{"formula": "β-Si3N4(0001) with 6.0 OH and 6.0 NH per nm², carrying the product of O-H* + MoCp2H2 → O-MoH(C5H5)2* + H2", "case": "reaction MoH(C5H5)2* + H2 → MoH2(C5H5)* + CpH, surface cell area 1.50 nm²", "xc": "HSE06-D3(BJ)//r2SCAN+rVV10", "remark": "not checked against measurements; the gaseous product is hardly bound there; the slab has a lower form", "reaction energy before product desorption, relative to the separated reactants [eV]": 2.19}
{"formula": "clean Mo(110)", "case": "reaction [O]* + MoO2Cl2 → Cl* + [O]MoO2Cl* at a full inhibitor layer of acetic acid (bound by AcOH → C2H3O* + O* + ½ H2; 3.9 per nm²), surface cell area 1.54 nm²", "xc": "optB88-vdW//r2SCAN+rVV10", "remark": "not checked against measurements; what leaves is a radical", "reaction energy from the separated reactants to the separated products [eV]": 3.64}
{"formula": "amorphous HfO₂ with 6.7 OH per 100 Å² of surface", "case": "reaction Hf(NMe2)4 → HfC8H24N4(H)* (in which the surface's O-H bond parts, with what it took from the surface in brackets; Hf(NMe2)4 = tetrakis(dimethylamido)hafnium) at a full inhibitor layer of (dimethylamino)dimethyl(3,3,3-trifluoropropyl)silane (bound by SiMe2(C2H4CF3)(NMe2) + H* → SiC5H10F3* + C2H7N; 1.7 per nm²), less one molecule per cell,, surface cell area 1.19 nm²", "xc": "r2SCAN+rVV10", "remark": "not checked against measurements; a product has no bond to the surface, and might desorb; one patch of a glass that a learned potential made", "reaction energy before product desorption, relative to the separated reactants [eV]": -1.25}
{"formula": "amorphous SiO₂ with 4.1 OH per 100 Å² of surface", "case": "reaction O-H* + Ru(EtCp)2 → O-Ru(EtCp)* + EtCpH (Ru(EtCp)2 = bis(ethylcyclopentadienyl)ruthenium) at a full inhibitor layer of (dimethylamino)dimethyl(octyl)silane (bound by SiMe2(nOct)(NMe2) + H* → SiC10H23* + C2H7N; 2.8 per nm²), less one molecule per cell,, surface cell area 1.45 nm²", "xc": "optB88-vdW//r2SCAN+rVV10", "remark": "not checked against measurements; one patch of a glass that a learned potential made; the reference layer relaxed to a lower form; the slab has a lower form", "reaction energy before product desorption, relative to the separated reactants [eV]": 0.50}
{"formula": "clean Cu(111)", "case": "reaction [C2H3O2]* + Ru(PhEt)(Et-chd) → [C2H3O2]Ru(PhEt)* + Et-chd (Ru(PhEt)(Et-chd) = (1-ethyl-1,4-cyclohexadiene)(ethylbenzene)ruthenium) at a full inhibitor layer of acetic acid (bound by AcOH → C2H3O2* + ½ H2; 6.7 per nm²), surface cell area 1.48 nm²", "xc": "rev-vdW-DF2//r2SCAN+rVV10", "remark": "not checked against measurements", "reaction energy from the separated reactants to the separated products [eV]": 1.64}
{"formula": "TiN(100) (clean surface)", "case": "reaction Ru(EtCp)(NC4H4) → C11H12NRu* + H* (by C-H scission, on the surface's metal atoms; Ru(EtCp)(NC4H4) = (ethylcyclopentadienyl)(pyrrolyl)ruthenium) at a full inhibitor layer of bis(dimethylamino)dimethylsilane (bound by SiMe2(NMe2)2 → SiC4H12N* + C2H6N*; 1.1 per nm²), less one molecule per cell,, surface cell area 1.78 nm²", "xc": "rev-vdW-DF2//r2SCAN+rVV10", "remark": "not checked against measurements; its electronic state is in doubt", "reaction energy before product desorption, relative to the separated reactants [eV]": -2.14}
{"formula": "amorphous MoO3 with 4.1 OH per nm² (a model of molybdenum's native oxide)", "case": "reaction O-H* + Ru(PhEt)(Et-chd) → O-Ru(Et-chd)(PhEt·H)* (Ru(PhEt)(Et-chd) = (1-ethyl-1,4-cyclohexadiene)(ethylbenzene)ruthenium), 1.46 nm² cell", "xc": "rev-vdW-DF2//r2SCAN+rVV10", "remark": "not checked against measurements; one patch of a glass that a learned potential made", "reaction energy before product desorption, relative to the separated reactants [eV]": -0.95}
{"formula": "clean Ru(0001)", "case": "reaction [C2H5S]* + Hf(NMe2)4 → NMe2* + [C2H5S]Hf(NMe2)3 (Hf(NMe2)4 = tetrakis(dimethylamido)hafnium) at a full inhibitor layer of diethyl disulfide (bound by Et2S2 → 2 C2H5S*; 2.5 per nm²), less one molecule per cell,, surface cell area 1.57 nm²", "xc": "optB88-vdW//r2SCAN+rVV10", "remark": "not checked against measurements", "reaction energy before product desorption, relative to the separated reactants [eV]": -0.38}
{"formula": "(110)-oriented W with a (2×1) superstructure of O in threefold hollows (one O per two surface W atoms)", "case": "reaction MoCl5 → MoCl4* + Cl* at a full inhibitor layer of butanethiol (bound by BuSH → C4H9S* + ½ H2; 5.3 per nm²), surface cell area 1.70 nm²", "xc": "optB88-vdW//r2SCAN+rVV10", "remark": "not checked against measurements; a product has no bond to the surface, and might desorb; includes a rearrangement of the surface; the inhibitors move aside, over an unknown barrier", "reaction energy before product desorption, relative to the separated reactants [eV]": -0.57}
{"formula": "Si(100)-(2×1) with one Si–OH and one Si–H per dimer and all Si–OH sites along the same edge of the row", "case": "reaction O-H* + Hf(NEtMe)4 → O-Hf(NEtMe)3* + HNEtMe (Hf(NEtMe)4 = tetrakis(ethylmethylamido)hafnium), surface cell area 1.18 nm²", "xc": "HSE06-D3(BJ)//r2SCAN+rVV10", "remark": "not checked against measurements", "reaction energy before product desorption, relative to the separated reactants [eV]": -2.59, "reaction energy from the separated reactants to the separated products [eV]": -1.81, "byproduct desorption energy, E_des [eV]": 0.79}
{"formula": "amorphous Al₂O₃ with 7.2 OH per 100 Å² of surface", "case": "reaction O-H* + Ru(C6H6)(chd) → O-Ru(C6H6)(chd·H)* (Ru(C6H6)(chd) = (benzene)(1,3-cyclohexadiene)ruthenium), surface cell area 1.11 nm²", "xc": "r2SCAN+rVV10", "remark": "not checked against measurements; one patch of a glass that a learned potential made; other bonds change too; the slab has a lower form", "reaction energy to the adsorbed products relative to the separated reactants (annealed surface) [eV]": -1.16}
{"formula": "hydroxylated hexagonal La2O3(0001), with 10.0 OH per nm²", "case": "reaction MoO2Cl2 → MoO2Cl* + Cl* at a full inhibitor layer of butanethiol (bound by BuSH + OH* → C4H9S* + H2O; 5.8 per nm²), less one molecule per cell,, 1.20 nm² cell", "xc": "rev-vdW-DF2//r2SCAN+rVV10", "remark": "not checked against measurements; in the adsorbed product the ligand only bridges to the surface; the slab has a lower form; the surface has many forms, and lower ones may exist", "reaction energy before product desorption, relative to the separated reactants [eV]": -0.55}